At the G₀W₀@r²SCAN level, SrNb6O16 (#38) shows an electron Fermi-surface complexity factor from one-shot GW of 1.7, an electron effective mass m* from single-shot GW along the axis of smallest mass of 0.33 mₑ, a m_e* (G0W0, heaviest direction) of 3.60 mₑ, an assured N_v*K* for electrons from one-shot GW of 1.5 and an assured electron DOS mass m_de from one-shot GW of 0.98 mₑ.
At the G₀W₀@r²SCAN level, Ag2HgGeSeS3 (#8) shows an electron Fermi-surface complexity factor from one-shot GW of 0.9, an electron effective mass m* from single-shot GW along the axis of smallest mass of 0.13 mₑ, a m_e* (G0W0, heaviest direction) of 0.16 mₑ, an assured N_v*K* for electrons from one-shot GW of 0.9 and an assured electron DOS mass m_de from one-shot GW of 0.13 mₑ.
According to G₀W₀@r²SCAN, BeZnSi2P4 (I-4) has an electron Fermi-surface complexity factor from one-shot GW of 3.9, an electron effective mass m* from single-shot GW along the axis of smallest mass of 0.36 mₑ, a m_e* (G0W0, heaviest direction) of 0.40 mₑ, an assured N_v*K* for electrons from one-shot GW of 1.5 and an assured electron DOS mass m_de from one-shot GW of 0.52 mₑ.
At the G₀W₀@r²SCAN level, Ag2CdSiSe2S2 (#5) shows an electron Fermi-surface complexity factor from one-shot GW of 1, an electron effective mass m* from single-shot GW along the axis of smallest mass of 0.18 mₑ, a m_e* (G0W0, heaviest direction) of 0.21 mₑ, an assured N_v*K* for electrons from one-shot GW of 1 and an assured electron DOS mass m_de from one-shot GW of 0.18 mₑ.
At the G₀W₀@r²SCAN level, GaSbTe (Pnma) shows an electron Fermi-surface complexity factor from one-shot GW of 3, an electron effective mass m* from single-shot GW along the axis of smallest mass of 0.12 mₑ, a m_e* (G0W0, heaviest direction) of 0.88 mₑ, an assured N_v*K* for electrons from one-shot GW of 3 and an assured electron DOS mass m_de from one-shot GW of 0.49 mₑ.
According to G₀W₀@r²SCAN, Ag2HgGeS4 (#33) has an electron Fermi-surface complexity factor from one-shot GW of 0.9, an electron effective mass m* from single-shot GW along the axis of smallest mass of 0.15 mₑ, a m_e* (G0W0, heaviest direction) of 0.17 mₑ, an assured N_v*K* for electrons from one-shot GW of 0.9 and an assured electron DOS mass m_de from one-shot GW of 0.15 mₑ.
According to G₀W₀@r²SCAN, TiNb3O6 (#148) has an electron Fermi-surface complexity factor from one-shot GW of 2.6, an electron effective mass m* from single-shot GW along the axis of smallest mass of 2.92 mₑ, a m_e* (G0W0, heaviest direction) of 3.98 mₑ, an assured N_v*K* for electrons from one-shot GW of 2.6 and an assured electron DOS mass m_de from one-shot GW of 5.30 mₑ.
At the G₀W₀@r²SCAN level, rock-salt PbTe (Fm-3m) shows an electron Fermi-surface complexity factor from one-shot GW of 5.7, an electron effective mass m* from single-shot GW along the axis of smallest mass of 0.05 mₑ, a m_e* (G0W0, heaviest direction) of 0.05 mₑ, an assured N_v*K* for electrons from one-shot GW of 5.7 and an assured electron DOS mass m_de from one-shot GW of 0.17 mₑ.